crystal, system, method, remark, energy of the heaped or upright form less the flat-lying form [eV]
Ag_3 cluster supported on a WSe2 monolayer, prior to any reaction with the substrate, GGA-PBEsol, the same calculation in r2SCAN+rVV10 missed its lab check, -0.28
supported Al_2 cluster on bare α-Al2O3(0001), prior to any reaction with the substrate, GGA-PBEsol, the same calculation in r2SCAN+rVV10 missed its lab check, -0.14
a 3-atom Al cluster on monolayer MoS2, unreacted with the surface, r2SCAN+rVV10, "this method missed its lab check; the heaped form may be barely stable, or a saddle", 0.28
TiN(100)-supported Ta_6 cluster (bare support), prior to any reaction with the substrate, GGA-PBEsol, "the same calculation in r2SCAN+rVV10 missed its lab check; a larger cell may hold a lower, longer shape", 1.44
GaN(10-10)-supported Ta_2 cluster (bare support), prior to any reaction with the substrate, HSE06+D3(BJ)//r2SCAN+rVV10, the same calculation in r2SCAN+rVV10 missed its lab check; rests on an intact structure that is metastable against reacting with the surface, 2.79
Bi3 cluster on H-terminated Si(111) (one H per top Si atom), prior to any reaction with the substrate, rev-vdW-DF2, the same calculation in r2SCAN+rVV10 missed its lab check, 0.04
2-atom Au cluster on bare distorted cubic TaN(100), prior to any reaction with the substrate, GGA-PBEsol, "the same calculation in r2SCAN+rVV10 missed its lab check; the heaped form may be barely stable, or a saddle; a soft, vacancy-free slab, unlike the real crystal", 1.35
a 3-atom W cluster on α-cristobalite SiO2(101) with 4.9 NH2 per nm², unreacted with the surface, GGA-PBEsol, "the same calculation in r2SCAN+rVV10 missed its lab check; may include a change of the surface itself; rests on an intact structure that is metastable against reacting with the surface; the surface is metastable, as it has a lower form", -0.76